* amorphous InGaO_x (In/Ga = 2/1), O atom (neighbours Ga at 1.88 Å (which has 5 O), Ga at 2.04 Å (5 O), In at 2.15 Å (6 O); 2.49 Å from the defect) at an O vacancy (charge 0; the missing O was bonded to 1 In and 2 Ga; nearest metals Ga at 2.0 Å, In at 2.1 Å, Ga at 2.3 Å, In at 2.4 Å and In at 3.2 Å): HSE06 on r²SCAN geometries (remark: such values missed their lab check; a learned potential made the glass) quadrupole coupling C_Q of ¹⁷O 2.30 MHz, field-gradient asymmetry η 0.22
* amorphous In-Ga-Zn-O (In:Ga:Zn = 1:2:1), O atom (bonded to 1 In and 2 Ga; 3.09 Å from the defect) at an O vacancy (charge +2; the missing O was bonded to 1 In and 2 Ga; nearest metals Ga at 2.0 Å, In at 2.4 Å, Ga at 2.6 Å, Zn at 2.6 Å and In at 3.2 Å): DFT (r2SCAN) (remark: such values missed their lab check; a learned potential made the glass; includes a lasting rearrangement of the glass) quadrupole coupling C_Q of ¹⁷O 4.58 MHz, field-gradient asymmetry η 0.54
* low-density amorphous InGaZnO$_{4}$ (4.75 g/cm³), O atom (bonded to 3 In and 1 Zn; 3.90 Å from the defect) at an O vacancy (charge +2; the missing O was bonded to 3 In; nearest metals In at 2.3 Å, In at 2.5 Å, In at 2.7 Å, Ga at 3.2 Å and Ga at 3.6 Å): DFT (r2SCAN) (remark: such values missed their lab check; a learned potential made the glass) quadrupole coupling C_Q of ¹⁷O 2.65 MHz, field-gradient asymmetry η 0.68
* amorphous InZnO_x (In/Zn = 1/5), O atom (bonded to 1 In and 3 Zn; 2.90 Å from the defect) at an O vacancy holding one H (charge -1; as H on metal; the missing O was bonded to 4 Zn; nearest metals Zn at 1.8 Å, Zn at 1.9 Å, Zn at 2.1 Å, Zn at 2.7 Å and Zn at 3.1 Å): DFT (r2SCAN) (remark: such values missed their lab check; a learned potential made the glass; it may ionize in a larger cell; metals trap two of the electrons, and in HSE06 such forms are almost never as stable as charge +1) quadrupole coupling C_Q of ¹⁷O 2.67 MHz, field-gradient asymmetry η 0.80